Computed values

Calculations on a Ga atom (bonded to 4 O at 1.80 to 1.89 Å) in InGaZnO4 (amorphous, low density, 4.75 g/cm³) (no defects, quench #1) with HSE06 on r2SCAN geometries (remark: such values missed their lab check; a learned potential made the glass) yield a ⁷¹Ga quadrupolar coupling constant C_Q of 16.4 MHz.